formula	space group	functional	formation energy per atom [eV/atom]
Ga5N2P2As	Imm2	MACE-MPA-0 (machine-learned potential)	-0.28
Ag2ZnGeSe2S2	C2	HSE06	-0.44
Mg3PCl3	Pm	GGA-PBEsol	-1.34
CdSnAsSb	Cc	GGA-PBEsol	-0.03